DFT results

Formula & System & Method & Remark & Result \\
\hline
oxygen vacancy near the interface of (0001)-oriented Al₀.₂₅Ga₀.₇₅N with Al₂O₃ & 0.8 Å into the amorphous Al2O3 from interface 1, the Ga face, (0001), of Al0.25Ga0.75N against Al2O3, total charge 0, reaction: the O vacancy + H2 → 2 H on its cations & DFT (r2SCAN) & one path at one site in one model; an end point may not be fully relaxed; more than one step, with one saddle converged; the path dips below its end; the products have a lower arrangement; not checked against measurements & reverse energy barrier 0.90 eV \\
Ga3≡N• dangling bond near the Si₃N₄/polar GaN interfaces & 0.9 Å into the GaN from interface 2, the N face, (000-1), of GaN against Si3N4, total charge 0, reaction: N• + H2 → N-H + H & HISS & one path at one site in one model; the released atom ends up bonded, not free; an end point may not be fully relaxed; more than one step, with one saddle converged; the path dips below its end; not checked against measurements & reverse energy barrier 0.95 eV \\
amorphous SiO2 with 4.1 OH per nm² & reaction O-H* + O-Zr(NMe2)3* → (O)2Zr(NMe2)2* + HNMe2 (later ligand exchange; following O-H* + Zr(NMe2)4 → O-Zr(NMe2)3* + HNMe2; the grafted Zr is bonded to one O of the surface), 1.45 nm² cell & ωB97M-V//r²SCAN+rVV10 & r2SCAN+rVV10 missed its lab check on barriers; may be largely strain; one patch of a glass that a learned potential made; other bonds change too & reverse barrier from the adsorbed products 2.05 eV; overall energy barrier including desorption (largest rise from any state to a later one) 0.66 eV \\
near-interface Ga dangling bond with three N back-bonds at SiO₂ on both polar faces of Al₀.₂₅Ga₀.₇₅N & 0.6 Å into the Al0.25Ga0.75N from interface 1, the metal face, (0001), of Al0.25Ga0.75N against SiO2, total charge 0, reaction: Ga• + HCl → Ga-Cl + H & RPBE & one path at one site in one model; the released atom ends up bonded, not free; an end point may not be fully relaxed; may include a change elsewhere in the stack; more than one step, with one saddle converged; not checked against measurements & reverse energy barrier 0.93 eV \\
Mo(110) with a terrace F coverage of 0.9 nm⁻² & etch step *MoF2 + *F → MoF3(g) (the Mo is an adatom, and takes F from the terrace), 1.12 nm² slab cell & r²SCAN+rVV10 & not checked against measurements; a structure isn't fully relaxed & reverse barrier from the adsorbed products 0.06 eV \\
a Si dangling bond (backed by three O) near the interface of SiO2 on the polar faces of 4H-SiC & 4.6 Å into the amorphous SiO2 from interface 1, the Si face, (0001), of 4H-SiC against SiO2, total charge 0, reaction: Si• + HF → Si-F + H & r²SCAN+rVV10 & one path at one site in one model; the released atom ends up bonded, not free; an end point may not be fully relaxed; more than one step, with one saddle converged; not checked against measurements & reverse energy barrier 4.13 eV \\
near-interfacial V_O in an amorphous HfO₂/InGaZn₄O₇ bilayer, both layers amorphous & 0.6 Å into the amorphous InGaZn4O7 from interface 1, total charge 0, reaction: the O vacancy + H2 → 2 H on its cations & RPBE & one path at one site in one model; the H2 is bound to the site; the products have a lower arrangement; not checked against measurements & reverse energy barrier 1.40 eV \\
hydroxylated MgO(111), with 13.1 bridging OH per nm² & etch step *Mg + *OH + HCl(g) → *Mg-Cl + H2O(g) (HCl turning OH into H2O), A_cell = 0.91 nm² & HSE06-D3(BJ)//r²SCAN+rVV10 & not checked against measurements; a barrierless path may exist; a higher saddle may lie on the way; the saddle covers only a later part of the step; the saddle covers only part of the step; the saddle may be that of another motion & reverse barrier from the adsorbed products 0.68 eV \\